formula; symmetry; method; result
RbAuTe; Pmma; r2SCAN+rVV10; "mean vibrational wavenumber of the Rb sublattice 67 cm^-1; mean vibrational wavenumber of the Au sublattice 75 cm^-1; mean vibrational wavenumber of the Te sublattice 100 cm^-1"
Ba3LaYS6; R-3c; r2SCAN+rVV10; "mean vibrational wavenumber of the Ba sublattice 86 cm^-1; mean vibrational wavenumber of the La sublattice 115 cm^-1; mean vibrational wavenumber of the Y sublattice 163 cm^-1; mean vibrational wavenumber of the S sublattice 202 cm^-1"
SrNbF6; R-3m; r2SCAN; "mean vibrational wavenumber of the Sr sublattice 145 cm^-1; mean vibrational wavenumber of the Nb sublattice 257 cm^-1; mean vibrational wavenumber of the F sublattice 232 cm^-1"
SrRhF6; P-1; r2SCAN; "mean vibrational wavenumber of the Sr sublattice 103 cm^-1; mean vibrational wavenumber of the Rh sublattice 281 cm^-1; mean vibrational wavenumber of the F sublattice 315 cm^-1"
6H-cadmium iodide; P3m1; r2SCAN+rVV10; "mean vibrational wavenumber of the Cd sublattice 83 cm^-1; mean vibrational wavenumber of the I sublattice 78 cm^-1"
Ca2Pd3O8; C2/m; r2SCAN; "mean vibrational wavenumber of the Ca sublattice 224 cm^-1; mean vibrational wavenumber of the Pd sublattice 265 cm^-1; mean vibrational wavenumber of the O sublattice 459 cm^-1"
BaY2S4; Pnma; r2SCAN+rVV10; "mean vibrational wavenumber of the Ba sublattice 93 cm^-1; mean vibrational wavenumber of the Y sublattice 148 cm^-1; mean vibrational wavenumber of the S sublattice 222 cm^-1"
Cu2SiTe3; Cc; r2SCAN+rVV10; "mean vibrational wavenumber of the Cu sublattice 132 cm^-1; mean vibrational wavenumber of the Si sublattice 300 cm^-1; mean vibrational wavenumber of the Te sublattice 119 cm^-1"
Na3SbO3; I-43m; r2SCAN; "mean vibrational wavenumber of the Na sublattice 204 cm^-1; mean vibrational wavenumber of the Sb sublattice 165 cm^-1; mean vibrational wavenumber of the O sublattice 375 cm^-1"
Nd3Au3Bi4; I-43d; r2SCAN+rVV10; "mean vibrational wavenumber of the Nd sublattice 95 cm^-1; mean vibrational wavenumber of the Au sublattice 84 cm^-1; mean vibrational wavenumber of the Bi sublattice 88 cm^-1"
molybdenum tetrafluoride (MoF4); P1; r2SCAN+U+rVV10; "mean vibrational wavenumber of the Mo sublattice 262 cm^-1; mean vibrational wavenumber of the F sublattice 340 cm^-1"
InGaO2; R-3m; r2SCAN; "average phonon frequency 312 cm^-1; Debye temp. (from avg. phonon frequency) 599 K; largest gap in the phonon spectrum 0 cm^-1; zero-point vibrational energy 58.1 meV/atom; mass-specific isochoric heat capacity at 298 K 0.372 J g⁻¹ K⁻¹"
MgGaF6; Fm-3m; r2SCAN; "mean vibrational wavenumber of the Mg sublattice 298 cm^-1; mean vibrational wavenumber of the Ga sublattice 201 cm^-1; mean vibrational wavenumber of the F sublattice 261 cm^-1"
FrNbV2O8; P-3m1; r2SCAN+U; "mean vibrational wavenumber of the Fr sublattice 41 cm^-1; mean vibrational wavenumber of the Nb sublattice 232 cm^-1; mean vibrational wavenumber of the V sublattice 423 cm^-1; mean vibrational wavenumber of the O sublattice 405 cm^-1"
BaCd2P2; P-3m1; r2SCAN+rVV10; "mean vibrational wavenumber of the Ba sublattice 91 cm^-1; mean vibrational wavenumber of the Cd sublattice 95 cm^-1; mean vibrational wavenumber of the P sublattice 238 cm^-1"
MgZn3S4; I-42m; r2SCAN; "mean vibrational wavenumber of the Mg sublattice 269 cm^-1; mean vibrational wavenumber of the Zn sublattice 148 cm^-1; mean vibrational wavenumber of the S sublattice 267 cm^-1"
stannite-type copper cobalt tin sulfide; -; r2SCAN; "mean vibrational wavenumber of the Cu sublattice 120 cm^-1; mean vibrational wavenumber of the Co sublattice 175 cm^-1; mean vibrational wavenumber of the Sn sublattice 138 cm^-1; mean vibrational wavenumber of the S sublattice 269 cm^-1"
Sr6YAl(BO3)6; R-3; r2SCAN; "mean vibrational wavenumber of the Sr sublattice 138 cm^-1; mean vibrational wavenumber of the Y sublattice 188 cm^-1; mean vibrational wavenumber of the Al sublattice 406 cm^-1; mean vibrational wavenumber of the B sublattice 904 cm^-1; mean vibrational wavenumber of the O sublattice 478 cm^-1"
HgCdSeS; R3m; r2SCAN+rVV10; "average phonon frequency 136 cm^-1; Debye temp. (from avg. phonon frequency) 261 K; largest gap in the phonon spectrum 42 cm^-1; zero-point vibrational energy 25.3 meV/atom; mass-specific isochoric heat capacity at 298 K 0.224 J g⁻¹ K⁻¹"
barium bromapatite (Ba5(PO4)3Br); -; r2SCAN; "mean vibrational wavenumber of the Ba sublattice 100 cm^-1; mean vibrational wavenumber of the P sublattice 628 cm^-1; mean vibrational wavenumber of the O sublattice 461 cm^-1; mean vibrational wavenumber of the Br sublattice 111 cm^-1"
NiPt(BO3)2; R-3; r2SCAN+U; "mean vibrational wavenumber of the Ni sublattice 222 cm^-1; mean vibrational wavenumber of the Pt sublattice 207 cm^-1; mean vibrational wavenumber of the B sublattice 898 cm^-1; mean vibrational wavenumber of the O sublattice 563 cm^-1"
AgCuCdGeSe4; I-4; r2SCAN+rVV10; "mean vibrational wavenumber of the Ag sublattice 78 cm^-1; mean vibrational wavenumber of the Cu sublattice 123 cm^-1; mean vibrational wavenumber of the Cd sublattice 92 cm^-1; mean vibrational wavenumber of the Ge sublattice 192 cm^-1; mean vibrational wavenumber of the Se sublattice 153 cm^-1"
Hg2SnSiP4; I-4; r2SCAN; "mean vibrational wavenumber of the Hg sublattice 61 cm^-1; mean vibrational wavenumber of the Sn sublattice 134 cm^-1; mean vibrational wavenumber of the Si sublattice 340 cm^-1; mean vibrational wavenumber of the P sublattice 291 cm^-1"
SbB2O4F; P32; r2SCAN; "mean vibrational wavenumber of the Sb sublattice 150 cm^-1; mean vibrational wavenumber of the B sublattice 850 cm^-1; mean vibrational wavenumber of the O sublattice 555 cm^-1; mean vibrational wavenumber of the F sublattice 341 cm^-1"
lanthanum orthoantimonate (LaSbO4); C2/c; r2SCAN; "mean vibrational wavenumber of the La sublattice 141 cm^-1; mean vibrational wavenumber of the Sb sublattice 228 cm^-1; mean vibrational wavenumber of the O sublattice 426 cm^-1"
SrCaTi2Ge2O10; P21; r2SCAN; "mean vibrational wavenumber of the Sr sublattice 139 cm^-1; mean vibrational wavenumber of the Ca sublattice 197 cm^-1; mean vibrational wavenumber of the Ti sublattice 309 cm^-1; mean vibrational wavenumber of the Ge sublattice 301 cm^-1; mean vibrational wavenumber of the O sublattice 447 cm^-1"
GaCr4Se8; F-43m; r2SCAN; "mean vibrational wavenumber of the Ga sublattice 169 cm^-1; mean vibrational wavenumber of the Cr sublattice 200 cm^-1; mean vibrational wavenumber of the Se sublattice 149 cm^-1"
Tb7MnI12; R-3; r2SCAN+rVV10; "average phonon frequency 92 cm^-1; Debye temp. (from avg. phonon frequency) 177 K; largest gap in the phonon spectrum 65 cm^-1; zero-point vibrational energy 17.1 meV/atom; mass-specific isochoric heat capacity at 298 K 0.182 J g⁻¹ K⁻¹"
Cr2WF8; P-1; r2SCAN+U; "mean vibrational wavenumber of the Cr sublattice 222 cm^-1; mean vibrational wavenumber of the W sublattice 173 cm^-1; mean vibrational wavenumber of the F sublattice 297 cm^-1"
3R-zirconium dichloride; R3m; r2SCAN+rVV10; "mean vibrational wavenumber of the Zr sublattice 197 cm^-1; mean vibrational wavenumber of the Cl sublattice 227 cm^-1"
palladium dioxide (PdO2); P63mc; r2SCAN+rVV10; "mean vibrational wavenumber of the Pd sublattice 267 cm^-1; mean vibrational wavenumber of the O sublattice 503 cm^-1"
NiSnF6; R-3; r2SCAN+U; "mean vibrational wavenumber of the Ni sublattice 233 cm^-1; mean vibrational wavenumber of the Sn sublattice 223 cm^-1; mean vibrational wavenumber of the F sublattice 316 cm^-1"